Computed values

r²SCAN+rVV10//rev-vdW-DF2 run on reaction MoO2(acac)2(g) + 6 SiH(CH3)3(g) → Mo(s) + 6 Si(CH3)3(OH)(g) + 5/2 CHCCCH(g) + 9/2 H2(g), acac: acetylacetonate (remark: this method missed its lab check, putting depositions too far uphill) finished: electronic energy of reaction = 7.17 eV, reaction free energy ΔG(T = 200 °C, pi = 1 bar for each gas) = 1.86 eV, reaction free energy ΔG(T = 300 °C, pi = 1 bar for each gas) = 0.91 eV, reaction free energy ΔG(T = 400 °C, pi = 1 bar for each gas) = -0.07 eV
r²SCAN+rVV10//rev-vdW-DF2 run on the reaction Rh(cod)Cp(g) + 35/2 HCHO(g) → Rh(s) + 35/2 CO(g) + 13 CH4(g), cod: 1,5-cyclooctadiene (remark: this method missed its lab check, putting depositions too far uphill) finished: electronic energy of reaction = -7.55 eV, reaction free energy ΔG(T = 200 °C, pi = 1 bar for each gas) = -16.27 eV, reaction free energy ΔG(T = 300 °C, pi = 1 bar for each gas) = -17.99 eV, reaction free energy ΔG(T = 400 °C, pi = 1 bar for each gas) = -19.68 eV
rev-vdW-DF2 run on reaction Ru(chd)(CO)3(g) + 3 O3(g) → Ru(s) + C6H6(g) + 3 CO2(g) + H2(g) + 3 O2(g), chd: 1,3-cyclohexadiene (remark: this method missed its lab check, putting depositions too far uphill) finished: electronic energy of reaction = -10.91 eV, reaction free energy ΔG(T = 200 °C, pi = 1 bar for each gas) = -13.47 eV, reaction free energy ΔG(T = 300 °C, pi = 1 bar for each gas) = -13.97 eV, reaction free energy ΔG(T = 400 °C, pi = 1 bar for each gas) = -14.47 eV
r²SCAN+rVV10//rev-vdW-DF2 run on reaction Ir(cod)Cp(g) + 5/4 CH3CH(CH3)OH(g) → Ir(s) + 13/8 cod(g) + 5/4 CH3C(CH2)OH(g), cod: 1,5-cyclooctadiene (remark: this method missed its lab check, putting depositions too far uphill) finished: electronic energy of reaction = 0.60 eV, reaction free energy ΔG(T = 200 °C, pi = 1 bar for each gas) = -0.02 eV, reaction free energy ΔG(T = 300 °C, pi = 1 bar for each gas) = -0.15 eV, reaction free energy ΔG(T = 400 °C, pi = 1 bar for each gas) = -0.28 eV
RPBE//rev-vdW-DF2 run on reaction Ru(Me-amd)2(CO)2(g) + 2 [Al(CH3)2Cl]2(g) → RuAl2(s) + 2 Al(CH3)Cl2(g) + 2 CH3CHNCH3(g) + CH2NH(g) + HCN(g) + 2 CO(g) + 6 CH3(g), Me-amd: N,N'-dimethylacetamidinate (remark: this method missed its lab check, putting depositions too far uphill) finished: electronic energy of reaction = 13.66 eV, reaction free energy ΔG(T = 200 °C, pi = 1 bar for each gas) = 4.79 eV, reaction free energy ΔG(T = 300 °C, pi = 1 bar for each gas) = 3.17 eV, reaction free energy ΔG(T = 400 °C, pi = 1 bar for each gas) = 1.58 eV